crystal; symmetry; system; functional; result; experiment
Co₂Pt₂NiAl; C2/m, no. 12; +3% uniaxial strain along [001]; PET-OMat-S (machine-learned potential); "energy relative to the unstrained cell 6.521 meV/atom; uniaxial stress, positive in tension 5.104 GPa"; -
RhSn₂; Pnma, no. 62; -; DFT-PBEsol; "density of states within about 0.4 eV of the Fermi level 0.477 states/eV per atom; energy relative to the Fddd structure 71.80 meV/atom"; -
YbFe₂Ge₂; I4/mmm, no. 139; spins ferromagnetic; DFT-PBEsol; volume 15 Å³ per atom; -
AuIn; Pnma, no. 62; +3.6% uniaxial strain along [100]; DFT-r2SCAN; volume 21 Å³ per atom; -
Ba2SrRuSe6; I4/m; -; DFT-r2SCAN; volume 29 Å³ per atom; -
Mg₄RhPd₂Ag; R3̄m, no. 166; +3% biaxial strain in the (0001) plane, other dimensions held; DFT-r2SCAN; "mean distance to the nearest neighbour 2.692 Å; shortest distance from Ag to its first shell of neighbours 2.839 Å; longest distance from Ag to its first shell of neighbours 3.209 Å"; -
CuFe₃PtNi; Pm, no. 6; -; MACE-MPA-0 (machine-learned potential); formation energy 0.0 eV per atom; -
Ta₂RhNi₈; C2/m, no. 12; -; DFT-r2SCAN; density of states within about 0.4 eV of the Fermi level 0.992 states/eV per atom; -
Ba₇AlBi₂O₂; I4/mmm, no. 139; -; DFT-r2SCAN; density of states within about 0.4 eV of the Fermi level 0.458 states/eV per atom; -
TaW₃Pt₂; Cmmm, no. 65; -; DFT-PBEsol; formation energy -0.2 eV per atom; -
Mo₃Au; Pm3̄n, no. 223; -; r2SCAN+rVV10; density of states within about 0.2 eV of the Fermi level 0.714 states/eV per atom; -
Sc₄BiSe₃; Pmmm, no. 47; +1.2% uniaxial strain along [010]; HLE17; density of states within about 0.2 eV of the Fermi level 0.721 states/eV per atom; -
Cu₂BiMnSe₄; I4̄2m, no. 121; -; DFT-r2SCAN; net magnetic moment 0.5 μB per atom; -
SrLi₂SiTe₄; I222, no. 23; -; DFT-r2SCAN; hole mass (harmonic mean over directions) 0.482 m_e; -
Mn₃Ge; Pm3̄m, no. 221; -; mBEEF; net magnetic moment 1.8 μB per atom; Mn3Ge (D0_22, I4/mmm): saturation moment per atom = 0.23 μB (298 K, composition Mn3.4Ge)
Ge₆S₂SeTe₃; C2/m, no. 12; -; evGW0@r2SCAN; theoretical band gap 0.2 eV; -